DFT results

crystal & system & theory & remark & result \\
\hline
clean, distorted cubic TaN(100) surface & surface Ta atom (bonded to 5 N, and to F of the adsorbate; 0.5 Å below the adsorbate-free surface's top heavy atom) beside reacted CH3F (split into CH3 (on Ta) and F (on Ta)), surface coverage 0.65 nm⁻² & PBEsol ΔSCF on r2SCAN+rVV10 geometries & its lab check passed, but had no case like this; the thin slab distorts; the surface is metastable, as it has a lower form; the slab is probably too thin, so it may be 0.4 eV off; its calibration, in a metal, may not carry over; other products may be lower & core-level Ta 4f7/2 binding energy (from the Fermi level, calibrated to one measured line) 24.19 eV \\
clean (110) surface of tantalum & surface Ta atom (bonded to 10 Ta, and to Cl of the adsorbate; 0.1 Å above the adsorbate-free surface's top heavy atom; one of 8 alike) beside reacted WCl5 (split into ClW (on Ta) and 4 × Cl (on Ta)), surface coverage 0.81 nm⁻² & RPBE ΔSCF on r2SCAN+rVV10 geometries & its lab check passed, but had no case like this; other products may be lower & core-level Ta 4f7/2 binding energy (from the Fermi level, calibrated to one measured line) 22.02 eV; core-level Ta 4f7/2 binding-energy shift (relative to the substrate's own line) 0.46 eV \\